DFT results

[HISS] W2MoS5Te (P3m1, #156): calculated E_g (direct) = 1.152 eV